hexagonal yttrium titanium oxide (YTiO3) [P63/mmc] / optB86b-vdW / density ρ: 4.85 g/cc
cubic Sc-Tc-Ru compound Sc2TcRu [Fm-3m] / PBEsol / density ρ: 7.43 g/cc / electronic density of states at the Fermi level N(EF): 1.13 per eV per atom
orthorhombic hafnium nickel silicide (Hf2Ni3Si4) [Cmce] / r2SCAN / density ρ: 8.98 g/cc / formation energy ΔEcp relative to the most competing phases: -7 meV atom⁻¹ / atomization energy per atom: 5.80 eV/atom / electronic density of states at the Fermi level N(EF): 0.33 per eV per atom
SiIF5 [Cm] / r²SCAN+rVV10 / density ρ: 3.24 g/cc / formation energy ΔEcp relative to the most competing phases: 132 meV atom⁻¹ / atomization energy per atom: 4.12 eV/atom
hexagonal La-Cu compound LaCu2 [P6/mmm] / r2SCAN / density ρ: 7.13 g/cc / formation energy ΔEcp relative to the most competing phases: -32 meV atom⁻¹ / atomization energy per atom: 4.10 eV/atom / electronic density of states at the Fermi level N(EF): 0.58 per eV per atom
hexagonal yttrium nickel silicide (Y6NiSi2) [P-62m] / r2SCAN / density ρ: 4.80 g/cc / formation energy ΔEcp relative to the most competing phases: 73 meV atom⁻¹ / atomization energy per atom: 4.78 eV/atom / electronic density of states at the Fermi level N(EF): 0.82 per eV per atom
K4IrO3Te [P42/mmc] / r2SCAN / density ρ: 2.99 g/cc / atomization energy per atom: 3.54 eV/atom / electronic density of states at the Fermi level N(EF): 0.132 per eV per atom
CeMg8Ni [Immm] / r2SCAN / density ρ: 2.86 g/cc / formation energy ΔEcp relative to the most competing phases: 54 meV atom⁻¹ / atomization energy per atom: 2.27 eV/atom / electronic density of states at the Fermi level N(EF): 0.58 per eV per atom